DFT results

Rh3Au [Pm-3m] | RPA@PBEsol (remark: doubtful: it includes the strain energy of another functional's geometry) | mixing energy relative to Au and Rh in the Fm-3m structure: 221.4 meV/atom